Si (P63/mmc), In on Si's site at the I3 (T2) stacking fault on (0001), charge -1, relative to its site in the bulk by PBEsol on rescaled r2SCAN geometries (VASP) (remark: not checked against measurements) -> E_site at d = 1.2 Å from the fault center (hexagonal layer) 0.022 eV, site energy ΔE in a cubic (ABC) stacking environment, 2.0 Å from the central plane of the planar defect 0.060 eV
GaAs (F-43m, #216), V_As at the coherent (111) twin interface, a rotation twin, charge +1, relative to its site in the bulk on the polar fault's lower-energy side by r2SCAN (VASP) (remark: not checked against measurements; uncertain by about 0.005 eV from the potential step across the fault) -> E_site at d = 1.2 Å from the fault center (cation-face side, hexagonal layer) -0.042 eV, site energy at 2.1 Å from the fault center toward the anion face (cubic stacking) -0.050 eV, segregation energy in a cubic-stacked layer 4.5 Å from the fault centre towards the cation face -0.020 eV, site energy at 5.3 Å from the fault center toward the anion face (cubic stacking) -0.004 eV
SiC (P63mc), B on C's site at the quadruple Shockley stacking fault (4,4) on (0001), 4H polytype, Zhdanov numbers counted towards the Si face, charge -1, relative to its cubic site in the bulk on the polar fault's lower-energy side by HSE06 on r2SCAN geometries (VASP) (remark: not checked against measurements; uncertain by about 0.01 eV from the potential step across the fault) -> E_site at d = 0.9 Å from the fault center (cation-face side, hexagonal layer) 0.199 eV, site energy at 1.6 Å from the fault center toward the anion face (cubic stacking) 0.131 eV
Ge (Fd-3m), N on Ge's site at the intrinsic stacking fault on (111), charge 0, with its carrier, as in a heavily doped crystal, relative to its site in the bulk by PBEsol on rescaled r2SCAN geometries (VASP) (remark: not checked against measurements) -> E_site at d = 0.4 Å from the fault center (hexagonal layer) -0.055 eV, E_site at d = 2.9 Å from the fault center (hexagonal layer) 0.009 eV
Al3Sc (Pm-3m, #221), Cu substituting for Al at the (111) antiphase boundary, with a shift of 1/2[1-10], relative to its site in the bulk by r2SCAN (VASP) (remark: not checked against measurements) -> site energy at 1.1 Å from the fault center with 8 Al and 4 Sc neighbors 0.260 eV, site energy at 1.1 Å from the fault center with 9 Al and 3 Sc neighbors 0.135 eV, site energy at 3.5 Å from the fault center with 4 Sc and 8 Al neighbors 0.187 eV, site energy at 10.6 Å from the fault center with 4 Sc and 8 Al neighbors -0.001 eV